{"compound": "CuAg", "space_group": "P2_1/m", "method": "PBEsol", "density of electronic states g(E) within roughly 0.2 eV on either side of the Fermi level [states/eV per atom]": 0.299, "mean magnitude of the group velocity on the Fermi surface [10⁵ m/s]": 9.934, "shear modulus (VRH average) [GPa]": 27.91, "Young's modulus (Voigt–Reuss–Hill average) [GPa]": 78.43, "Hill-averaged Poisson ratio": 0.405, "longitudinal sound velocity vl (polycrystalline) [km s⁻¹]": 4.157}
{"compound": "1T-TiS2", "space_group": "P-3m1", "system": "+3% shear strain between [1-100] and [11-20]", "method": "LDA", "density of electronic states g(E) within roughly 0.2 eV on either side of the Fermi level [states/eV per atom]": 0.224, "mean magnitude of the group velocity on the Fermi surface [10⁵ m/s]": 3.733, "E(ε) − E(0) [meV/atom]": 3.078, "stress in shear [GPa]": 1.877}
{"compound": "HgBr2", "space_group": "Cmc21", "system": "at 3 GPa", "method": "HSE06@PBE", "theoretical minimum direct band gap [eV]": 2.589, "lab value": "HgBr2 (Cmc21) at ambient pressure: band gap 3.5 eV"}
{"compound": "Ru2FeAl", "space_group": "Fm-3m", "system": "+1.6% biaxial strain in the (110) plane", "method": "MACE-MPA-0 (machine-learned potential)", "remark": "not the ground state", "average volume per atom [Å3/atom]": 13.7}
{"compound": "orthorhombic barium disilicide", "space_group": "Pnma", "system": "+1.5% biaxial strain in the (010) plane", "method": "r2SCAN", "effective mass of electrons [m_0]": 0.42}
{"compound": "GaSCl", "space_group": "Amm2", "system": "-0.75% biaxial strain in the (001) plane", "method": "HSE06+BSE", "lowest direct exciton binding energy [eV]": 0.885, "E_opt (first bright exciton) [eV]": 3.534, "n_BSE(589 nm)": 2.152}
{"compound": "MnFeCo3Ni3", "space_group": "C2/m", "method": "vdW-DF2", "magnetic moment per atom [μB per atom]": 1.49}
{"compound": "SnZnGe2O6", "space_group": "R3", "method": "rev-vdW-DF2", "median of the energy distribution of optical transitions [eV]": 7.232}
{"compound": "CH2As4", "space_group": "P1", "method": "PET-OMat-S+D3(BJ) (machine-learned potential)", "remark": "doubtful: it relaxed to a cell whose proportions differ from the given one's by over 8%", "lowest zone-centre optic mode frequency (negative when imaginary) [cm^-1]": 45.56}
{"compound": "PdTaNbTe6", "space_group": "Cm", "method": "r2SCAN+rVV10", "density of electronic states g(E) within roughly 0.2 eV on either side of the Fermi level [states/eV per atom]": 0.262}
{"compound": "Cu2HfSSe2", "space_group": "C2/m", "system": "-2.4% uniaxial strain along [010]", "method": "HSE06", "unit-cell parameter a [Å]": 18.89, "lattice constant b [Å]": 3.728, "lattice constant c [Å]": 6.889, "mass density [g/cm^3]": 6.809, "⟨dNN⟩ [Å]": 2.400, "shortest bond length from Se to its first coordination sphere [Å]": 2.394}
{"compound": "In4Ga3P3As4", "space_group": "R3m", "system": "at 3 GPa", "method": "HSE06", "theoretical minimum direct band gap [eV]": 0.955}
{"compound": "AgBC4PN3", "space_group": "R3m", "system": "+1.2% uniaxial strain along [11-20]", "method": "HSE06", "theoretical minimum direct band gap [eV]": 5.215, "E(ε) − E(0) [meV/atom]": 0.092, "uniaxial normal stress (compression negative) [GPa]": 0.166}
{"compound": "B5PAs3Sb", "space_group": "R3m", "system": "+2% biaxial strain in the (10-10) plane", "method": "HSE06", "average volume per atom [Å3/atom]": 14.5}
{"compound": "NbRuIrCu", "space_group": "Pmmm", "method": "revTPSS", "formation energy from the elements [eV/atom]": -0.18}
{"compound": "CsNa2As", "space_group": "Fm-3m", "method": "r2SCAN", "remark": "without LO-TO splitting", "ω_max(Γ) [cm^-1]": 134}
{"compound": "Ag7Cu", "space_group": "I4/mmm", "method": "SevenNet-l3i5 (machine-learned potential)", "formation energy from the elements [eV/atom]": 0.04}
{"compound": "AlCoSe3", "space_group": "Cmc2_1", "system": "on the lattice of FeCoSe3", "method": "r2SCAN", "⟨dNN⟩ [Å]": 2.349, "average distance from the Al site to its 6 nearest neighbors [Å]": 2.424}
{"compound": "ZnTiP2O8", "space_group": "C2/m", "method": "r2SCAN", "remark": "doubtful", "effective mass of electrons [m_0]": 2.94}
{"compound": "Al5Cd", "space_group": "Pmma", "method": "PET-OMat-S (machine-learned potential)", "remark": "without LO-TO splitting", "ω_max(Γ) [cm^-1]": 277}
{"compound": "Pb5ZnSTe5", "space_group": "P3m1", "method": "r2SCAN", "formation energy from the elements [eV/atom]": -0.37}
{"compound": "Nb2MoO8", "space_group": "Cmm2", "method": "PBEsol0", "theoretical minimum direct band gap [eV]": 3.628, "median of the energy distribution of optical transitions [eV]": 7.473}
{"compound": "ZnTa2O6", "space_group": "C2", "method": "PBEsol", "remark": "doubtful", "direction-averaged hole mass mh (harmonic mean) [m_0]": 1.917}
{"compound": "Bi3SbSe2Te4", "space_group": "Pm", "method": "BEEF-vdW", "average volume per atom [Å3/atom]": 34.9}
{"compound": "Sc2MnAlO6", "space_group": "R3", "method": "PBEsol", "average volume per atom [Å3/atom]": 10.2}
{"compound": "LiZrIrSn", "space_group": "F-43m", "method": "LDA", "direction-averaged hole mass mh (harmonic mean) [m_0]": 0.654, "shear modulus (VRH average) [GPa]": 81.30, "Young's modulus (Voigt–Reuss–Hill average) [GPa]": 208.8, "C11 [GPa]": 231.9, "C12 [GPa]": 126.0}
{"compound": "MnCo3", "space_group": "P-6m2", "method": "PET-OMat-S (machine-learned potential)", "average volume per atom [Å3/atom]": 10.7}
{"compound": "Ba2Pd6GaAs", "space_group": "R-3m", "method": "OFR2", "remark": "doubtful: the average over energy may be far from the value at the Fermi level itself, and can even change the other way", "density of electronic states g(E) within roughly 0.2 eV on either side of the Fermi level [states/eV per atom]": 0.325}
{"compound": "Li5NI2", "space_group": "Immm", "method": "B3LYP", "theoretical minimum direct band gap [eV]": 4.237}
{"compound": "MnCo2Ni9", "space_group": "P4/mmm", "method": "PET-OMat-S (machine-learned potential)", "average volume per atom [Å3/atom]": 11.0}
{"compound": "Mg2C", "space_group": "Fm-3m", "method": "PBEsol", "average volume per atom [Å3/atom]": 13.3}
{"compound": "InGa3AsSb3", "space_group": "Pmm2", "system": "on the lattice of InAl3AsSb3", "method": "HSE06", "theoretical minimum direct band gap [eV]": 0.434}